{"formula": "W(CO)* → W* + CO* on the W(110) surface", "xc": "rev-vdW-DF2", "TS W···C distance (bond cleavage) [angstrom]": 2.79, "magnitude of the imaginary frequency at the transition state in the rigid-slab approximation [cm⁻¹]": 54, "total net Bader charge of the adsorbed species in the TS geometry [e]": -0.58, "ΔZPE‡ (forward) [eV]": 0.00}